1. Al2InP3 (space group P3m1), cadmium incorporated on the indium sublattice (CdIn), site fraction 1/4: PBEsol lattice parameter a 3.937 angstrom, cell parameter along the c axis 9.793 angstrom, average distance from the dopant site to its 4 nearest neighbors 2.496 angstrom, ΔV/V (per-atom volumes) -0.537 %
2. Cl5FMg3 (space group P3m1), neutral chlorine self-interstitial (Cl(i)), calculated in a cell of 36 atoms: HSE06@PBE calculated maximum bandgap in the neighbourhood of the Fermi energy 3.659 eV, calculated E_LUMO − E_HOMO 2.173 eV, net spin magnetic moment per cell 1 μB, maximum local spin moment 0.249 μB
3. gamma-Ba4O9Ta2 (space group P63/m), strontium incorporated on the barium sublattice (SrBa) (site 3 of 3), site fraction 1/8: PBE (remark: doubtful: it includes the strain energy of another functional's geometry) ΔE_sub -0.62 eV
4. CuCrS2 (space group R3m), Zn substituting for Cr, 1 in 7: PBE net spin magnetic moment per cell 17.03 μB, maximum local spin moment 2.616 μB
5. HfTiW4 (space group F-43m), niobium incorporated on the tungsten sublattice (NbW), 6.25% Nb doping: LAK density of electronic states g(E) within roughly 0.4 eV on either side of the Fermi level 0.440 states/eV per atom
6. zinc-blende cadmium selenide (space group F-43m): PBEsol calculated lowest direct bandgap 0.337 eV [experiment: band gap 1.7 eV (zincblende, 300 K)]
7. O4TiV(010) (space group Cmmm), 9.8 Å thin film: LDA density of electronic states g(E) within roughly 0.2 eV on either side of the Fermi level 0.373 states/eV per atom, spin polarization P close to the Fermi level 95.73 %, maximum local spin moment 1.275 μB
8. thallium gallium diselenide(100) (space group I4/mcm), 11.7 Å thin film: r2SCAN calculated lowest direct bandgap 0.905 eV
9. GeO4Si (space group P21/c): MACE-MPA-0+D3(BJ) (machine-learned potential) ΔE_f -2.39 eV atom⁻¹
10. PdNiAu2 (space group P4/mmm), (110) surface, 4.1 Å film: PBE γ_surf 1.25 J m-2
11. 6R-tantalum(IV) sulfide (space group R3m), neutral sulfur vacancy (VS) (site 2 of 4), calculated in a cell of 24 atoms: rVV10 density of electronic states g(E) within roughly 0.4 eV on either side of the Fermi level 0.436 states/eV per atom
12. titanium(IV) sulfide (space group P63/mmc), two-dimensional (2D) nanosheet, thickness of 4 layers: LDA cleavage energy 0.35 J m-2
13. PtSSe (space group P3m1), neutral interstitial hydrogen atom (H(i)), 24-site supercell, all Δμ = 0 relative to the elemental phases: SevenNet-0+D3(BJ) (machine-learned potential) formation energy 0.07 eV
14. CuRh(11-20) (space group P-6m2), 4.0 Å thin film: LDA workfunction 4.82 eV
15. AgAlCu (space group Imm2), neutral silver vacancy (VAg), 27-site supercell, all Δμ = 0 relative to the elemental phases: PBEsol formation energy 0.93 eV
16. CoCuAl4 (space group P4/mmm), neutral Cu vacancy, 24-atom cell, from the pure elements: PBE formation energy 0.73 eV
17. titanium orthosilicate (space group I41md): vdW-DF2 effective mass of electrons 2.05 m₀
18. chalcopyrite copper indium diselenide(110), 8.3 Å thin film: PBEsol calculated lowest direct bandgap 0.578 eV [experiment: bulk CuInSe2 (I-42d): band gap 1.04 eV (298 K)]
19. AlAs2Ga4InP4(010) (space group Cm), 11.9 Å thin film: PBEsol ionization potential 5.22 eV
20. AsGa4P2Sb(010) (space group Cm), 6.0 Å thin film: HSE06@PBE calculated lowest direct bandgap 1.018 eV
21. Tl6TaNbSe8 (space group P-43m): r2SCAN (remark: doubtful: it includes the strain energy of another functional's geometry) ΔE_f -0.71 eV atom⁻¹
22. In8S3SeTe4, two-dimensional (2D) nanosheet: PBEsol (remark: doubtful: the cell and its end members may not have kept one structure) ΔE_mix vs. isostructural 2D In2TeSe and 2D In2TeS -0.379 meV atom⁻¹
23. CIn(0001) (space group P63/mmc), 10.0 Å thin film: PBEsol average nearest-neighbor distance 2.218 angstrom, separation of the film's two opposite outermost atomic planes 7.543 angstrom, minimum distance between any two atoms 2.215 angstrom
24. Si2TaTi, (010) slab, slab thickness of about 10 Å, indexed in the ordered cell, Ta atoms nearest the surface replaced with Hf: r2SCAN DOS at E_F 0.715 states/eV per atom
25. In3PAs2 (space group P3m1), (11-20) surface, 6.5 Å film: PBE ionization potential 5.02 eV
26. H4TiV2 (space group I41/a): PBE ΔE_f -0.28 eV atom⁻¹
27. Ge2Si3Sn(100) (space group Imm2), 4.1 Å slab, dangling bonds saturated with H: SCAN ionization potential 5.03 eV
28. hafnium titanate(100) (space group C2), 9.7 Å thin film: PBE ionization potential 7.63 eV
29. rock-salt CsCl (space group Fm-3m), (110) surface, 17.5 Å film: WC calculated electronic band gap 4.66 eV [experiment: bulk CsCl (CsCl type, Pm-3m): band gap 8.3 eV (mostly low-temperature values)]
30. HgMgS5Zn3 (space group Cm), neutral sulfur vacancy (VS) (next to 3 Hg and 1 Zn), calculated in a cell of 30 atoms: HSE06@PBE calculated maximum bandgap in the neighbourhood of the Fermi energy 2.534 eV, calculated E_LUMO − E_HOMO 2.534 eV
31. ε-cobalt monosilicide, neutral cobalt vacancy (VCo), silicon-rich, 32 atoms/cell: MACE-MPA-0 (machine-learned potential) formation energy 0.29 eV
32. TaWS4 (space group Pmma): PBE+D3(BJ) calculated electronic band gap 0.00 eV